Calculations on In on Cd's site in Cd2ZnSe3 (Imm2) (in the growth that favours it most) with r2SCAN+rVV10 with HSE06 band edges yield a defect formation energy ΔHD,q (q = +1, EF = EV) of -1.17 eV and a defect formation energy ΔHD,q (q = 0, EF = EV) of 0.52 eV.
Calculations on Dy replacing Ge in alpha-GeTe (R3m) (growth conditions most conducive to defect formation) with r2SCAN+rVV10 with HSE06 band edges (remark: further charges may be stable) yield a defect formation energy ΔHD,q (q = +1, EF = EV) of 0.74 eV and a defect formation energy ΔHD,q (q = 0, EF = EV) of 1.46 eV.
With r2SCAN with HSE06 band edges, we obtain for S vacancy in monoclinic Cu2SiS3 (Cc) (site 4a at 0.37 0.42 0.12, in the growth that favours it most) (remark: further charges may be stable) a defect formation energy ΔHD,q (q = 0, EF = EV) of 1.43 eV, a defect formation energy ΔHD,q (q = -1, EF = EV) of 3.20 eV, a defect formation energy ΔHD,q (q = -2, EF = EV) of 5.17 eV, a defect formation energy ΔHD,q (q = -3, EF = EV) of 7.82 eV and a defect formation energy ΔHD,q (q = -4, EF = EV) of 10.68 eV.
Calculations on Sm replacing Sr in beta-Sr2SiO4 (P21/c) (Wyckoff 4e, fractional coordinates (0.03, 0.0, 0.3), defect formation energy minimized over allowed chemical potentials) with r2SCAN with HSE06 band edges (remark: further charges may be stable) yield a defect formation energy ΔHD,q (q = +1, EF = EV) of -4.04 eV, a defect formation energy ΔHD,q (q = -1, EF = EV) of 8.03 eV, a defect formation energy ΔHD,q (q = -2, EF = EV) of 14.25 eV and a defect formation energy ΔHD,q (q = -3, EF = EV) of 20.88 eV.
With r2SCAN with HSE06 band edges, we obtain for interstitial Be in ordered BeTe0.5Se0.5 (I-42d) (growth conditions most conducive to defect formation) a defect formation energy ΔHD,q (q = +2, EF = EV) of 0.41 eV, a defect formation energy ΔHD,q (q = +1, EF = EV) of 2.03 eV, a defect formation energy ΔHD,q (q = 0, EF = EV) of 3.77 eV, a defect formation energy ΔHD,q (q = -1, EF = EV) of 6.67 eV and a defect formation energy ΔHD,q (q = -2, EF = EV) of 10.12 eV.
With r2SCAN with HSE06 band edges, we obtain for Ni replacing Cu in Cu2CdGeSe2S2 (Fmm2) (growth conditions most conducive to defect formation) a defect formation energy ΔHD,q (q = +1, EF = EV) of 0.09 eV, a defect formation energy ΔHD,q (q = 0, EF = EV) of 0.78 eV and a defect formation energy ΔHD,q (q = -1, EF = EV) of 2.22 eV.
Calculations on Cr replacing Cu in Cu2Al2SeS3 (C2) (growth conditions most conducive to defect formation) with r2SCAN with HSE06 band edges yield a defect formation energy ΔHD,q (q = +2, EF = EV) of 0.69 eV, a defect formation energy ΔHD,q (q = +1, EF = EV) of 0.04 eV, a defect formation energy ΔHD,q (q = 0, EF = EV) of 1.12 eV, a defect formation energy ΔHD,q (q = -1, EF = EV) of 3.88 eV and a defect formation energy ΔHD,q (q = -2, EF = EV) of 7.39 eV.
Calculations on interstitial H in In2Ge2O7 (Fd-3m) (growth conditions most conducive to defect formation) with r2SCAN with HSE06 band edges yield a defect formation energy ΔHD,q (q = +1, EF = EV) of -1.58 eV and a defect formation energy ΔHD,q (q = 0, EF = EV) of 1.50 eV.